## trigonal AgSnGaF₆ (P3, No. 143), under biaxial strain of +3% in the (0001) plane, other dimensions fixed
r2SCAN results
shortest bond length from Ag to its first coordination sphere: 2.494 Å

## monoclinic AgNCO (P2₁/m, No. 11)
r2SCAN+D3(BJ) results
shortest bond length from Ag to its first coordination sphere: 2.115 Å
maximum distance from Ag to its first-shell neighbors: 2.115 Å